First-principles data

At the r2SCAN+U, by a search for non-collinear orders level, beta-MnO2 shows a net magnetic moment (non-collinear calculation) of 0.00 μB per formula unit.
At the DFT-r2SCAN level, the (111) surface of Ti3MnFe2N [Fd-3m] shows a γ_surf of 2.1 J/m^2.
According to DFT-r2SCAN, SbO(AsO4) [C2/c] has a shear modulus of 45 GPa and a Young modulus of 114 GPa.
According to DFT-r2SCAN, Mo2MnRu3Zn2 [Pn-3m] has a cell volume per atom of 14 Å³/atom.
At the r2SCAN+rVV10 level, CdSb2 [I41/amd] shows a net magnetization of 0.0 μB per atom.
At the r2SCAN+U level, DyNiPtO4 [P-1] (remark: 4f moments left out) shows a maximum atomic magnetic moment μ_max of 1.63 μ_B, a μ0M of 0.04 T and a magnitude of the spin polarisation P at the Fermi energy of 2 %.
At the r2SCAN+rVV10 level, WSb2Se5 [P6_3/mmc] shows a ΔHf of -0.2 eV atom⁻¹.
According to DFT-r2SCAN, Ba3Tc2O7 [I4/mmm] has a calculated band gap of 1.6 eV.
According to DFT-r2SCAN, MnCo2Ga3 [P4/mmm] has a net magnetization of 0.0 μB per atom.
At the DFT-r2SCAN level, FeAl4 [Pmmn] (without spin polarization) shows a ΔHf of -0.1 eV atom⁻¹.
According to r2SCAN+rVV10, W3Se6S4 [C2] has a cell volume per atom of 23 Å³/atom.
According to r2SCAN+rVV10, NaLiPdSe2 [Cmc2_1] has a ΔHf of -0.9 eV atom⁻¹.